Simulation summary

optB88-vdW//r²SCAN+rVV10 gives the reaction Hf(NMe2)4 → Hf(NMe2)3* + NMe2* (Hf(NMe2)4 = tetrakis(dimethylamido)hafnium) at a full inhibitor layer of aniline (bound by aniline → aniline*; 1.8 per nm²) on bare Pt(111) slab (1.67 nm² of surface per supercell) (remark: not checked against measurements; other bonds change too; the inhibitors move aside, over an unknown barrier) a ΔEr for forming the adsorbed products from the non-interacting reactants of -0.83 eV. PBE0-D3(BJ)//ωB97X-D3(BJ) gives the gas-phase ion-pair formation e⁻ + HfF4(OMe2) → HfF4⁻ + Me2O⁺ + e⁻ (remark: not checked against measurements) a thermochemical threshold Eth(0 K) of 10.00 eV. RPBE//rev-vdW-DF2 gives the reaction Ir(CH2CHCH2)3(g) + 3/2 chd(g) → Ir(s) + 3/2 C6H6(g) + 3 CH3CHCH2(g) (chd: 1,3-cyclohexadiene) (remark: this method missed its lab check, putting depositions too far uphill) an electronic energy of reaction of -3.04 eV, a thermodynamic driving force as ΔG of reaction at 200 °C, each gas at 1 bar of -4.83 eV, a thermodynamic driving force as ΔG of reaction at 300 °C, each gas at 1 bar of -5.18 eV and a thermodynamic driving force as ΔG of reaction at 400 °C, each gas at 1 bar of -5.53 eV. rev-vdW-DF2 predicts that SiH2(ads) → SiH(ads) + H(ads) on Si-terminated CoSi2(111) has a Si–H distance in the transition state, breaking bond of 2.37 Å, a ν_imag of the transition state (magnitude, slab frozen) of 204 cm⁻¹, a net adsorbate charge at the transition state from Bader analysis of -0.34 e and a ZPE correction to Ea,fwd of -0.07 eV. transition-state theory with Eckart tunneling on ωB97M-V//ωB97X-D3(BJ) predicts that the gas-phase abstraction Ru(EtCp)2 + OH → Ru(cyclo[C(CH2CH2)CHCHCHCH])(EtCp) + H2O (remark: not checked against measurements) has a log₁₀ of the second-order rate constant (cm³ molecule⁻¹ s⁻¹) in the infinite-pressure limit at 100 °C of -12.8, a log₁₀ of the second-order rate constant (cm³ molecule⁻¹ s⁻¹) in the infinite-pressure limit at 200 °C of -12.9, a log₁₀ of the second-order rate constant (cm³ molecule⁻¹ s⁻¹) in the infinite-pressure limit at 300 °C of -12.9 and a log₁₀ of the second-order rate constant (cm³ molecule⁻¹ s⁻¹) in the infinite-pressure limit at 400 °C of -12.9. r²SCAN+rVV10 predicts that a free-standing (101) slab of tetragonal (P42/nmc) Hf0.5Zr0.5O2 with 5 cation layers (hkl for a 3.6 × 3.6 × 5.2 Å cell, Hf/Zr planes alternating, 1 × (O → 2 Cl) per face per 45 Å²) (remark: not checked against measurements) has a mean QTAIM charge of the cations in cation plane 1 from the surface (top and bottom averaged) of 2.63 e, a mean QTAIM charge of the cations in cation plane 2 from the surface (top and bottom averaged) of 2.68 e and a mean QTAIM charge of the cations in cation plane 3 from the surface (top and bottom averaged) of 2.68 e. r2SCAN meta-GGA gives Al2O3 [R-3c] (corundum-type structure, in biaxial tension in (10-10), equal strains in the plane, free along its normal) (remark: not checked against measurements; approximate; only a few wavevectors were tested) an ideal strength (true stress, limited by elastic instability) of 31.9 GPa and a nominal biaxial strain at the first lattice instability of 8.0 %. r²SCAN+rVV10 gives a Si dangling bond back-bonded to three N atoms near the interface of Si3N4 on the polar faces of GaN (1.0 Å into the amorphous Si3N4 from interface 2, the N face, (000-1), of GaN against Si3N4, total charge 0, reaction: Si-H + H2O → Si-OH + H2) (remark: one path at one site in one model; not checked against measurements) an energy of the reaction's starting structure, taking the isolated uncharged passivated site plus H2O in vacuum as zero of -0.45 eV, a transition-state energy relative to the isolated neutral passivated site and gas-phase H2O of 1.38 eV and a final-state energy EFS measured from the neutral passivated site and gas-phase H2O at infinite separation of -0.12 eV. r2SCAN meta-GGA gives B trapped at a vacancy of Al in OsAl [Pm-3m] (remark: not checked against measurements; the lone vacancy reconstructs, with one Os atom moved from its own site to a site of Al) a base-10 logarithm of the number of vacancies per host atom needed to bind half of the boron atoms at 100 °C of -28.3, a base-10 logarithm of the number of vacancies per host atom needed to bind half of the boron atoms at 400 °C of -15.8 and a base-10 logarithm of the number of vacancies per host atom needed to bind half of the boron atoms at 800 °C of -10.1. r²SCAN+rVV10 predicts that O2_Se in free-standing monolayer 1T-PtSe2 (remark: depends on the cell's size; a lower bound, as the guest's own compounds aren't counted; not checked against measurements) has a neutral-state formation energy, Pt-rich, relative to O2 gas for O of -0.91 eV and a neutral-state formation energy, Se-rich, relative to O2 gas for O of -0.38 eV. DD-PBE0 on HSE06 geometries predicts that a vacancy on the germanium sublattice (VGe) in α-quartz GeO2 [P3121, trigonal] (defect charge -3, electron spin 1/2, point symmetry ~C1) (remark: this charge is never the stable one) has a total spin population on the Ge atoms of -0.01 electrons and a total spin population on the O atoms of 1.01 electrons. PBE0-D3(BJ) predicts that the gas-phase reaction Ru(EtCp)(dmpd) + NH3 → Ru(dmpd)(NH2) + EtCpH (dmpd: 2,4-dimethylpentadienyl) has a size of the imaginary frequency along the reaction coordinate at the transition state of 1005 cm⁻¹, a d(N-H) of the breaking bond in the transition state of 1.444 Å, a d(Ru-C) of the breaking bond in the transition state of 2.969 Å, a forming C-H bond length in the transition state of 1.267 Å and a forming Ru-N bond length in the transition state of 2.055 Å.